ordered Cs0.4Li0.6Br in C2/m, No. 12, sulfur substitutional on bromine (4-fold site), 1-in-15 replacement / CAM-B3LYP / calculated gap between the highest occupied and lowest unoccupied levels 5.535 eV / net μ_spin per cell 1 Bohr magnetons / maximum site-projected spin moment 0.488 Bohr magnetons
Cd8La2LiZn in Pmm2, No. 25 / DFT-r2SCAN / atomic volume 23.2 A^3/atom
As2BaSb in C2/m, No. 12, indium substitutional on antimony, 1-in-8 replacement / DFT (LDA) / N(E) within ~0.4 eV of EF 0.206 states/eV per atom
Ag2TeS in Cmc21, (100) surface, 6.7 Å film / DFT-PBEsol / E_vac − E_CBM 4.24 eV
HfScZn2 in Fm-3m, No. 225, (110)-oriented surface, 9.3 Å thick film / r2SCAN+SOC / electron work function 4.06 eV
Al2CuTi in R-3m, No. 166 / DFT-PBEsol / N(E) within ~0.4 eV of EF 0.741 states/eV per atom
α-cristobalite O2Si in P4_12_12, No. 92, niobium substitutional on silicon, with 12.5% niobium / DFT-PBEsol (remark: doubtful: the cells may differ in a second way, such as a distortion that only some of them made, so their differences needn't come from the stated change) / calculated largest energy gap near the Fermi level 3.413 eV / calculated gap between the highest occupied and lowest unoccupied levels 1.166 eV; vs measured: undoped O2Si (phase not stated): band gap = 9.0 eV (300 K)
Ge6S3SeTe2 in P1, No. 1, neutral vacant sulfur site (5-fold site), 24-atom cell, chemical potentials of the pure elements / DFT-r2SCAN (remark: doubtful: it includes the strain energy of another functional's geometry) / ΔEf 1.66 eV
CsAsH in C2/m, (010) surface, 5.6 Å film / HSEsol / calculated energy band gap 1.33 eV
AuIn2Ni2 in P4/mbm, No. 127, zinc substitutional on indium, 1-in-12 replacement / DFT-HSE06 / N(E) within ~0.4 eV of EF 0.357 states/eV per atom
L12 TiPt3 in Pm-3m / DFT-HSE06 / N(E) within ~0.4 eV of EF 0.343 states/eV per atom
Sr2Ni4Ga3Sn in C222, Zn substituting for Ni (site 2 of 3), 1 in 12 / DFT-PBEsol / N(E) within ~0.4 eV of EF 0.593 states/eV per atom
Au2CuPd2 in C2/m, No. 12, (110)-oriented surface, 14.1 Å thick film / PET-OMAD-S (machine-learned potential) / γ_surf 1.61 J/m2
AgIn, (100)-oriented slab, thickness: approx. 13 Å, indexing: ordered cell, substitution: Al for outermost In / DFT-HSE06 / electron work function 4.30 eV
O2Sc2Sn in I4/mmm, No. 139, (100)-oriented surface, 5.3 Å thick film / SG4 / γ_surf 1.01 J/m2
Ta10W in C2/m, No. 12, (001)-oriented surface, 12.3 Å thick film / DFT-HSE06 / N(E) within ~0.2 eV of EF 0.916 states/eV per atom
Co2Fe3 in I4/mmm, No. 139, neutral vacant iron site (next to 4 Co and 4 Fe), 25-atom simulation cell / DFT-r2SCAN / N(E) within ~0.4 eV of EF 0.382 states/eV per atom / spin polarization around the Fermi energy -31.26 % / net μ_spin per cell 57.28 Bohr magnetons / maximum site-projected spin moment 3.033 Bohr magnetons
CuSb2Ti5 in I4/mcm, No. 140 / PBEsol+DMFT / largest long-lived d-shell local moment in the paramagnetic state 0.283 Bohr magnetons / max. d-shell μ_inst 1.704 Bohr magnetons
ordered Ge0.2Si0.8 in I4_1/a, No. 88, neutral vacant silicon site, in the silicon-rich limit, using a cell of 40 atoms / DFT-r2SCAN / ΔEf 3.90 eV
GeOZr3 in Cmcm, No. 63, (100)-oriented surface, 5.3 Å thick film / DFT-PBEsol / N(E) within ~0.2 eV of EF 0.624 states/eV per atom
PbHf2ZrO7 in P21/m / DFT-r2SCAN / density 7.986 g/cm^3 / average nearest-neighbor distance ⟨dNN⟩ 2.037 angstrom / cell parameter a 7.028 angstrom / lattice constant b 3.980 angstrom / β angle of the conventional unit cell 98.06 deg / avg. distance from Zr to its 6 NNs 2.122 angstrom
MgMnP in P4/nmm, No. 129, (100)-oriented surface, 3.7 Å thick film / DFT-HSE06 / net magnetization 1.33 Bohr magnetons per atom
Hf3InRh4 in R-3m, No. 166 / r2SCAN+SOC / N(E) within ~0.4 eV of EF 0.650 states/eV per atom
BaPdInSn2 in I4mm / DFT-PBEsol / formation enthalpy -0.66 eV/atom
ordered Ba0.5Sr0.25Ca0.25 in P4mm, No. 99 / DFT-PBEsol / N(E) within ~0.2 eV of EF 1.296 states/eV per atom / mean Fermi speed 2.054 10⁵ m/s / shear modulus (VRH average) 6.06 GPa / E_Hill 15.44 GPa / C11 13.36 GPa / C12 10.59 GPa
Ru3Ti2Zr in P4/mmm, No. 123, (110)-oriented surface, 8.8 Å thick film / DFT-PBEsol / electron work function 4.48 eV
Co5MoSi4 in P4/mmm, No. 123 / BEEF-vdW / net magnetization 0.25 Bohr magnetons per atom
Ga2NiY in Cmcm, No. 63 / MACE-MPA-0 (machine-learned potential) / formation enthalpy -0.67 eV/atom
Bi2S3 in R-3c, No. 167, (0001)-oriented surface, 9.3 Å thick film / PBEsol+D3(BJ) / E_vac − E_VBM 4.83 eV
K4NiPdTe4 in C2/m / DFT-PBEsol (remark: doubtful) / relative permittivity εr (electronic contribution, averaged over directions) 8.289 / orientationally averaged refractive index in the long-wavelength limit 2.879
AlPSe3 in C2/m, No. 12, silicon substitutional on phosphorus, 1-in-6 replacement / HSE06+D3(BJ) / calculated largest energy gap near the Fermi level 0.847 eV / calculated gap between the highest occupied and lowest unoccupied levels 0.000 eV
Hf5ScSi4 in P4/m, No. 83 / mBEEF / N(E) within ~0.4 eV of EF 0.690 states/eV per atom